hcp Ru(0001) / Ir2Si-terminated MnP-type IrSi(101) junction, listed bottom to top, 12:3 surface-cell match, strain ≤ 2.1%, close-packed rows parallel by r²SCAN (remark: an idealized interface) → interlayer separation at the Ru/IrSi interface, Ru underneath 2.38 Å, shortest Ru-Si distance between the lower Ru and the upper IrSi 2.45 Å, shortest Ru-Ir distance between the lower Ru and the upper IrSi 2.48 Å
TiSi2 (space group #70), interstitial Ta (Ta_{i}) diffusion, lattice parameters a < b < c by RPBE on r2SCAN geometries (remark: not checked against measurements; a lower, disordered structure isn't counted) → diffusion barrier along [101] 1.38 eV, 3D migration barrier 1.56 eV, solution energy at the highest saddle point, relative to bulk Ta 4.19 eV, energy of the true interstitial relative to the lowest-energy configuration, in which it occupies a host site 0.37 eV, direct interstitial hopping barrier (no intermediate substitutional configuration) 1.20 eV
methyl-functionalized amorphous SiO2 (model of SiOCH) with 2.8 Si-CH3/nm² and 1.4 OH/nm², bis(ethylcyclopentadienyl)ruthenium adsorbed on a full inhibitor layer of hexamethyldisilazane (bound by SiMe3(NHSiMe3) + H* → SiC3H9* + SiC3H11N; 0.7 per nm²), supercell area of 1.45 nm² by rev-vdW-DF2//r2SCAN+rVV10 (remark: not checked against measurements; one patch of a glass that a learned potential made; the slab may have a lower form) → molecular adsorption energy (negative if bound) -0.65 eV
reaction Rh(MeCp)* → Rh(cyclo[C(CH2)CHCHCHCH])* + H* on Rh(111) by r2SCAN+rVV10//rev-vdW-DF2 (remark: this method puts whole depositions too far uphill; the slab's lower magnetic state isn't used) → surface reaction energy ΔE, each adsorbate in its own cell -0.43 eV